DFT results

DFT-PBEsol predicts that LuTiNO2 in I212121 has a heat of formation of -2.72 eV atom⁻¹.
PET-OMat-S (machine-learned potential) predicts that Sc₂GaAlN₄ in P2/m (under uniaxial strain of +2% in the [100] direction, other dimensions fixed) has an energy difference ΔE with respect to the unstrained lattice of 4.834 meV atom⁻¹ and an applied uniaxial stress (σ > 0 for tension) of 7.409 GPa.